DFT results

PET-MAD-S 1.6 (machine-learned potential) gives Hg₂Cd₃S₄Te [Imm2] ((100)-plane biaxial strain: -1.5%) (remark: without LO-TO splitting) a highest Γ-point phonon frequency of 274 1/cm. r²SCAN predicts that K2NiF4-type Rb2ZnF4 [I4/mmm] has a ΔEf of -2.9 eV per atom.